{"formula": "Pt2CuAl", "sg": "Pmmm", "xc": "PBEsol", "volume [Å3/atom]": 14}
{"formula": "Ga4Al2P3As3", "sg": "Pm", "xc": "r2SCAN", "unit-cell edge length a [Å]": 6.810, "cell parameter along the b axis [Å]": 3.937, "lattice parameter c [Å]": 9.634, "D_calc [g/cm3]": 4.182, "mean nearest-neighbour distance [Å]": 2.392, "β (conventional cell) [deg]": 90.06}